{"formula": "reaction Ru(EtCp)* → Ru* + (EtCp)* on Ru(10-15)", "xc": "rev-vdW-DF2", "remark": "this method missed its lab check", "transition-state energy relative to the adsorbed reactant [eV]": 1.02}
{"formula": "dissociation of adsorbed NH into adsorbed H and N on NH-covered Rh(111) (precoverage 6.0 nm⁻²)", "case": "simulation cell of 1.01 nm² in the surface plane", "xc": "optB88-vdW//rev-vdW-DF2", "remark": "the same calculation in rev-vdW-DF2 missed its lab check on clean surfaces' barriers; the layer rearranges into a higher form than its reference, and a lower one may exist", "transition-state energy relative to the adsorbed reactant [eV]": 1.20, "activation barrier for the back reaction starting from separately adsorbed products [eV]": 1.05, "ΔE_a,app (covered − clean), with gas-phase reference states [eV]": 0.66}
{"formula": "dissociation of adsorbed CH₂CHCH₂ into adsorbed CH₂CCH₂ and H on Mo(321)", "xc": "optB88-vdW//rev-vdW-DF2", "remark": "the same calculation in rev-vdW-DF2 missed its lab check", "transition-state energy relative to the adsorbed reactant [eV]": 1.03}
{"formula": "the reaction CH2C(O)O* → CH2CO* + O* on Cu(111)", "xc": "r2SCAN+rVV10//rev-vdW-DF2", "remark": "the same calculation in rev-vdW-DF2 missed its lab check; the top lies below the separated reactants or products", "transition-state energy relative to the adsorbed reactant [eV]": 1.09}
{"formula": "H atom transfer from adsorbed CH₃NHC to the Si-terminated CoSi₂(111) surface, leaving CH₂NHC*", "xc": "optB88-vdW//rev-vdW-DF2", "remark": "the same calculation in rev-vdW-DF2 missed its lab check", "transition-state energy relative to the adsorbed reactant [eV]": 1.69}
{"formula": "reaction Mo(N(CH3)2)4* → Mo(N(CH3)2)3* + N(CH3)2* on Mo/N-terminated β-Mo2N(001)", "xc": "RPBE//rev-vdW-DF2", "transition-state energy relative to the adsorbed reactant [eV]": 0.14, "transition-state energy referenced to the vapour-phase reactant [eV]": -0.33}
{"formula": "the reaction CH3C(O)CHC(CH2)O* → CH2C(O)CHC(CH2)O* + H* on Ni(111)", "xc": "r2SCAN+rVV10//rev-vdW-DF2", "remark": "the same calculation in rev-vdW-DF2 missed its lab check", "transition-state energy relative to the adsorbed reactant [eV]": 0.77}
{"formula": "H atom transfer from adsorbed CH₂CH to the Al-terminated RuAl(100) surface, leaving C₂H₂*", "xc": "optB88-vdW//rev-vdW-DF2", "remark": "the same calculation in rev-vdW-DF2 missed its lab check", "transition-state energy relative to the adsorbed reactant [eV]": 1.07}
{"formula": "SiH₂F* → SiHF* + H* on Co/Si-terminated CoSi(100)", "xc": "r2SCAN+rVV10//rev-vdW-DF2", "remark": "the same calculation in rev-vdW-DF2 missed its lab check; the slab's lower magnetic state isn't used", "transition-state energy relative to the adsorbed reactant [eV]": 0.27}
{"formula": "dissociation of adsorbed BHCl₂ into adsorbed BHCl and Cl on Ir(111)", "xc": "rev-vdW-DF2", "remark": "this method missed its lab check", "transition-state energy relative to the adsorbed reactant [eV]": 0.12, "transition-state energy referenced to the vapour-phase reactant [eV]": -1.19}
{"formula": "splitting of adsorbed MoOBr₄ into adsorbed MoBr₄ and one oxygen adatom on the silicon-terminated (10-11) plane of hexagonal MoSi₂", "xc": "optB88-vdW//rev-vdW-DF2", "remark": "the same calculation in rev-vdW-DF2 missed its lab check; the surface itself rearranges; only an estimate, as no saddle converged; further bonds break past the saddle", "transition-state energy relative to the adsorbed reactant [eV]": 0.48}